Q: What does r2SCAN with half a core hole give for an O atom (neighbours Ga at 1.85 Å (which has 4 O), Ga at 1.88 Å (5 O), Zn at 1.94 Å (4 O)) in amorphous phase of InGaZnO4 (3 K/ps quench) (pristine, quenched model 1, 1 eV broadening, energies calibrated against the measured ZnO peak) (remark: not checked against measurements; a learned potential made the glass)?
A: The O K-edge XAS peak cross-section (1st of 3 peaks) is 1.31 Mb, the O K-edge XAS intensity at the top of peak 2 of 3 (as a cross section) is 0.99 Mb and the photoabsorption cross-section σ at the 3rd of 3 O K-edge peaks is 0.45 Mb.

Task: estimate the LAK with a full core hole on r2SCAN geometries result for an O atom (of a hydroxyl; neighbours Zn at 2.02 Å (which has 4 O), In at 2.23 Å (6 O), In at 2.50 Å (6 O); H at 0.993 Å; 0.99 Å from the defect) at interstitial H (charge +1; as a hydroxyl; nearest metals Zn at 2.1 Å, Zn at 2.4 Å, In at 2.6 Å, In at 2.7 Å and Zn at 2.7 Å) in amorphous InZnO_x (In/Zn = 1/3) (1 eV broadening, energies calibrated against the measured ZnO peak) (remark: not checked against measurements; a learned potential made the glass; includes a lasting rearrangement of the glass).
Answer: O K-edge XAS peak cross-section (1st of 4 peaks) 0.80 Mb, O K-edge XAS intensity at the top of peak 2 of 4 (as a cross section) 0.98 Mb, photoabsorption cross-section σ at the 3rd of 4 O K-edge peaks 1.08 Mb and peak absorption cross section σ_peak at the oxygen K edge (4th peak out of 4) 0.51 Mb

Q: What does r2SCAN with a full core hole give for an O atom (neighbours In at 2.12 Å (which has 5 O), In at 2.13 Å (5 O), In at 2.19 Å (6 O), In at 2.26 Å (6 O)) in amorphous form of In2O3 (pristine, quenched model 4, 1 eV broadening, energies calibrated against the measured ZnO peak) (remark: not checked against measurements; a learned potential made the glass)?
A: The O K-edge XAS peak cross-section (1st of 3 peaks) is 1.09 Mb, the O K-edge XAS intensity at the top of peak 2 of 3 (as a cross section) is 0.87 Mb and the photoabsorption cross-section σ at the 3rd of 3 O K-edge peaks is 0.33 Mb.

Task: estimate the r2SCAN with half a core hole result for an O atom (neighbours Ga at 1.80 Å (which has 4 O), Zn at 1.96 Å (5 O), In at 2.14 Å (5 O)) in amorphous In-Ga-Zn oxide (In:Ga:Zn = 1:3:6) (defect-free, quenched sample 2, 1 eV broadening, energy scale calibrated to ZnO's measured peak) (remark: not checked against measurements; a learned potential made the glass).
Answer: O K-edge XAS peak cross-section (1st of 2 peaks) 0.85 Mb and O K-edge XAS intensity at the top of peak 2 of 2 (as a cross section) 1.19 Mb

Q: What does r2SCAN with half a core hole give for an O atom (of a hydroxyl; neighbours In at 2.18 Å (which has 6 O), In at 2.19 Å (6 O); H at 0.981 Å; 0.98 Å from the defect) at interstitial H (charge +1; as a hydroxyl; nearest metals In at 2.7 Å, In at 2.7 Å, In at 2.7 Å, Ga at 3.0 Å and In at 3.3 Å) in amorphous InGaO_x (In/Ga = 1/1) (1 eV broadening, energies calibrated against the measured ZnO peak) (remark: not checked against measurements; a learned potential made the glass)?
A: The O K-edge XAS peak cross-section (1st of 2 peaks) is 0.78 Mb and the O K-edge XAS intensity at the top of peak 2 of 2 (as a cross section) is 1.54 Mb.

Q: What does r2SCAN with half a core hole give for the mean spectrum of 8 random O atoms in amorphous InGaO_x (In/Ga = 3/1) (pristine, quenched model 2, 1 eV broadening, energies calibrated against the measured ZnO peak) (remark: not checked against measurements; a learned potential made the glass)?
A: The O K-edge XAS peak cross-section (1st of 2 peaks) is 0.92 Mb and the O K-edge XAS intensity at the top of peak 2 of 2 (as a cross section) is 0.90 Mb.

Task: estimate the LAK with a full core hole on r2SCAN geometries result for an O atom (neighbours Ga at 1.88 Å (which has 4 O), In at 2.10 Å (5 O), In at 2.11 Å (4 O); 2.62 Å from the defect) at an O vacancy (charge 0; the missing O was bonded to 4 In; nearest metals In at 1.7 Å, In at 1.9 Å, In at 2.4 Å, In at 2.7 Å and In at 3.5 Å) in non-crystalline In–Ga–Zn oxide with [In]:[Ga]:[Zn] = 4:1:1 (1 eV broadening, energies calibrated against the measured ZnO peak) (remark: not checked against measurements; a learned potential made the glass).
Answer: O K-edge XAS peak cross-section (1st of 2 peaks) 1.01 Mb and O K-edge XAS intensity at the top of peak 2 of 2 (as a cross section) 0.37 Mb

Task: estimate the LAK with a full core hole on r2SCAN geometries result for an O atom (of a hydroxyl; neighbours Zn at 2.05 Å (which has 4 O), Zn at 2.05 Å (4 O), Zn at 2.15 Å (4 O); H at 0.987 Å; 0.99 Å from the defect) at interstitial H (charge +1; as a hydroxyl; nearest metals Zn at 2.5 Å, Zn at 2.5 Å, Zn at 2.6 Å, Zn at 2.7 Å and Ga at 3.2 Å) in non-crystalline In–Ga–Zn oxide with [In]:[Ga]:[Zn] = 1:1:4 (1 eV broadening, energies calibrated against the measured ZnO peak) (remark: not checked against measurements; a learned potential made the glass).
Answer: O K-edge XAS peak cross-section (1st of 3 peaks) 1.27 Mb, O K-edge XAS intensity at the top of peak 2 of 3 (as a cross section) 1.43 Mb and photoabsorption cross-section σ at the 3rd of 3 O K-edge peaks 0.43 Mb

Task: estimate the LAK with a full core hole on r2SCAN geometries result for the mean spectrum of 8 random O atoms in non-crystalline In–Ga–Zn oxide with [In]:[Ga]:[Zn] = 3:1:2 (pristine, quenched model 3, 1 eV broadening, energies calibrated against the measured ZnO peak) (remark: not checked against measurements; a learned potential made the glass).
Answer: oxygen K-shell absorption cross-section σ at the spectrum's only peak 0.95 Mb

Task: estimate the r2SCAN with a full core hole result for an O atom (neighbours Ga at 1.83 Å (which has 4 O), Ga at 1.92 Å (5 O), Ga at 1.99 Å (3 O); 3.23 Å from the defect) at an O vacancy (charge 0; the missing O was bonded to 3 Ga; nearest metals Ga at 1.6 Å, Ga at 1.6 Å, Ga at 3.0 Å, Ga at 3.1 Å and Ga at 3.8 Å) in amorphous form of Ga2O3 (1 eV broadening, energies calibrated against the measured ZnO peak) (remark: not checked against measurements; a learned potential made the glass).
Answer: O K-edge XAS peak cross-section (1st of 3 peaks) 1.25 Mb, O K-edge XAS intensity at the top of peak 2 of 3 (as a cross section) 1.18 Mb and photoabsorption cross-section σ at the 3rd of 3 O K-edge peaks 0.41 Mb

Task: estimate the r2SCAN with half a core hole result for an O atom (neighbours In at 2.15 Å (which has 6 O), In at 2.17 Å (5 O), In at 2.26 Å (6 O), In at 2.42 Å (6 O)) in non-crystalline In–Ga–Zn oxide with [In]:[Ga]:[Zn] = 10:1:1 (pristine, quenched model 3, 1 eV broadening, energies calibrated against the measured ZnO peak) (remark: not checked against measurements; a learned potential made the glass).
Answer: O K-edge XAS peak cross-section (1st of 3 peaks) 0.98 Mb, O K-edge XAS intensity at the top of peak 2 of 3 (as a cross section) 1.16 Mb and photoabsorption cross-section σ at the 3rd of 3 O K-edge peaks 0.64 Mb

Task: estimate the LAK with a full core hole on r2SCAN geometries result for an O atom (neighbours Ga at 1.82 Å (which has 4 O), Zn at 1.92 Å (4 O), Zn at 1.95 Å (3 O); 3.47 Å from the defect) at an O vacancy (charge 0; the missing O was bonded to 2 In and 2 Zn; nearest metals Zn at 1.7 Å, In at 2.2 Å, In at 2.6 Å, Zn at 3.0 Å and Ga at 3.1 Å) in non-crystalline In–Ga–Zn oxide with [In]:[Ga]:[Zn] = 1:1:2 (1 eV broadening, energies calibrated against the measured ZnO peak) (remark: not checked against measurements; a learned potential made the glass).
Answer: O K-edge XAS peak cross-section (1st of 2 peaks) 0.83 Mb and O K-edge XAS intensity at the top of peak 2 of 2 (as a cross section) 1.00 Mb

Q: What does r2SCAN with a full core hole give for an O atom (neighbours Zn at 1.96 Å (which has 5 O), Zn at 2.05 Å (4 O), In at 2.16 Å (6 O), In at 2.24 Å (5 O)) in non-crystalline In–Ga–Zn oxide with [In]:[Ga]:[Zn] = 5:1:6 (pristine, quenched model 1, 1 eV broadening, energies calibrated against the measured ZnO peak) (remark: not checked against measurements; a learned potential made the glass)?
A: The O K-edge XAS peak cross-section (1st of 3 peaks) is 0.93 Mb, the O K-edge XAS intensity at the top of peak 2 of 3 (as a cross section) is 0.96 Mb and the photoabsorption cross-section σ at the 3rd of 3 O K-edge peaks is 0.40 Mb.

Q: What does r2SCAN with a full core hole give for an O atom (of a hydroxyl; neighbours Ga at 1.84 Å (which has 4 O), In at 2.17 Å (6 O); H at 0.997 Å; 1.0 Å from the defect) at interstitial H (charge +1; as a hydroxyl; nearest metals Zn at 2.4 Å, Ga at 2.4 Å, In at 2.7 Å, Zn at 3.1 Å and In at 3.1 Å) in amorphous In-Ga-Zn oxide (In:Ga:Zn = 1:3:2) (1 eV broadening, energy scale calibrated to ZnO's measured peak) (remark: not checked against measurements; a learned potential made the glass)?
A: The O K-edge XAS peak cross-section (1st of 3 peaks) is 0.69 Mb, the O K-edge XAS intensity at the top of peak 2 of 3 (as a cross section) is 1.34 Mb and the photoabsorption cross-section σ at the 3rd of 3 O K-edge peaks is 0.49 Mb.

Q: What does r2SCAN with a full core hole give for the mean spectrum of 8 random O atoms in non-crystalline In–Ga–Zn oxide with [In]:[Ga]:[Zn] = 2:1:2 (pristine, quenched model 4, 1 eV broadening, energies calibrated against the measured ZnO peak) (remark: not checked against measurements; a learned potential made the glass)?
A: The O K-edge XAS peak cross-section (1st of 2 peaks) is 0.99 Mb and the O K-edge XAS intensity at the top of peak 2 of 2 (as a cross section) is 0.77 Mb.

Q: What does r2SCAN with half a core hole give for an O atom (neighbours In at 2.10 Å (which has 6 O), In at 2.12 Å (5 O), In at 2.14 Å (6 O)) in non-crystalline In–Ga–Zn oxide with [In]:[Ga]:[Zn] = 3:1:1 (pristine, quenched model 3, 1 eV broadening, energies calibrated against the measured ZnO peak) (remark: not checked against measurements; a learned potential made the glass)?
A: The O K-edge XAS peak cross-section (1st of 4 peaks) is 1.27 Mb, the O K-edge XAS intensity at the top of peak 2 of 4 (as a cross section) is 0.81 Mb, the photoabsorption cross-section σ at the 3rd of 4 O K-edge peaks is 0.79 Mb and the peak absorption cross section σ_peak at the oxygen K edge (4th peak out of 4) is 0.44 Mb.

Task: estimate the LAK with a full core hole on r2SCAN geometries result for an O atom (neighbours Zn at 2.04 Å (which has 4 O), In at 2.18 Å (5 O), In at 2.20 Å (5 O), In at 2.25 Å (6 O)) in non-crystalline In–Ga–Zn oxide with [In]:[Ga]:[Zn] = 2:1:1 (pristine, quenched model 3, 1 eV broadening, energies calibrated against the measured ZnO peak) (remark: not checked against measurements; a learned potential made the glass).
Answer: O K-edge XAS peak cross-section (1st of 3 peaks) 1.14 Mb, O K-edge XAS intensity at the top of peak 2 of 3 (as a cross section) 0.65 Mb and photoabsorption cross-section σ at the 3rd of 3 O K-edge peaks 0.37 Mb

Task: estimate the r2SCAN with a full core hole result for an O atom (neighbours In at 2.10 Å (which has 6 O), In at 2.12 Å (6 O), In at 2.13 Å (6 O)) in non-crystalline In–Ga–Zn oxide with [In]:[Ga]:[Zn] = 4:2:3 (pristine, quenched model 1, 1 eV broadening, energies calibrated against the measured ZnO peak) (remark: not checked against measurements; a learned potential made the glass).
Answer: O K-edge XAS peak cross-section (1st of 2 peaks) 1.11 Mb and O K-edge XAS intensity at the top of peak 2 of 2 (as a cross section) 0.88 Mb

Q: What does r2SCAN with half a core hole give for an O atom (of a hydroxyl; neighbours Ga at 1.92 Å (which has 4 O), Ga at 1.99 Å (5 O); H at 0.981 Å; 0.98 Å from the defect) at interstitial H (charge +1; as a hydroxyl; nearest metals Ga at 2.4 Å, Ga at 2.4 Å, Ga at 2.7 Å, Ga at 2.8 Å and Ga at 3.2 Å) in amorphous In-Ga-Zn oxide (In:Ga:Zn = 1:2:1) (1 eV broadening, energy scale calibrated to ZnO's measured peak) (remark: not checked against measurements; a learned potential made the glass; includes a lasting rearrangement of the glass)?
A: The O K-edge XAS peak cross-section (1st of 2 peaks) is 0.97 Mb and the O K-edge XAS intensity at the top of peak 2 of 2 (as a cross section) is 1.35 Mb.

Q: What does LAK with a full core hole on r2SCAN geometries give for an O atom (of a hydroxyl; neighbours Zn at 2.06 Å (which has 4 O), In at 2.28 Å (6 O), In at 2.29 Å (6 O); H at 0.972 Å; 0.97 Å from the defect) at interstitial H (charge +1; as a hydroxyl; nearest metals Zn at 2.5 Å, In at 2.6 Å, In at 2.6 Å, Zn at 2.6 Å and Zn at 2.9 Å) in amorphous InZnO_x (In/Zn = 1/1) (1 eV broadening, energies calibrated against the measured ZnO peak) (remark: not checked against measurements; a learned potential made the glass; includes a lasting rearrangement of the glass)?
A: The O K-edge XAS peak cross-section (1st of 2 peaks) is 1.58 Mb and the O K-edge XAS intensity at the top of peak 2 of 2 (as a cross section) is 0.95 Mb.